Within GGA-PBE, SrMgF<sub>4</sub> (Cmc2<sub>1</sub>) (-2% biaxial strain in the (001) plane) is found to have a longest Sr–X distance (X = first-shell neighbor) of 2.987 Å and an out-of-plane strain normal to (001) of 2.047 %.
Sr3AlAs3 (Cmce) was studied in r²SCAN, where its longest Sr–X distance (X = first-shell neighbor) equals 3.582 Å.
C2CaO6Sr (Pmc2_1) (+2.25% (001) biaxial strain) was studied in r²SCAN, where its longest Sr–X distance (X = first-shell neighbor) equals 2.855 Å and its out-of-plane strain normal to (001) equals -2.563 %.
Sr<sub>2</sub>TiHfO<sub>6</sub> (Amm2) (-1% biaxial strain in the (001) plane) was studied in GGA-PBE, where its longest Sr–X distance (X = first-shell neighbor) equals 3.199 Å and its out-of-plane strain normal to (001) equals 0.758 %.
Within GGA-PBEsol, SrZrNi<sub>4</sub>P<sub>4</sub> (C2/m) (-0.5% biaxial strain in the (100) plane) is found to have a longest Sr–X distance (X = first-shell neighbor) of 3.055 Å and an out-of-plane strain normal to (100) of 0.423 %.
brownmillerite-type Sr<sub>2</sub>In<sub>2</sub>O<sub>5</sub> (+1.6% uniaxial strain along [100]) was studied in r²SCAN, where its longest Sr–X distance (X = first-shell neighbor) equals 2.821 Å and its mean transverse normal strain equals -0.524 %.
ordered Sr<sub>5</sub>Ge<sub>1.5</sub>Si<sub>1.5</sub> (F222) (-1.5% biaxial strain in the (100) plane) was studied in GGA-PBEsol, where its longest Sr–X distance (X = first-shell neighbor) equals 3.396 Å and its out-of-plane strain normal to (100) equals 0.695 %.
SrCa3Si8 (C222) (-2.4% uniaxial strain along [010]) was studied in r²SCAN, where its longest Sr–X distance (X = first-shell neighbor) equals 3.294 Å and its mean transverse normal strain equals 0.826 %.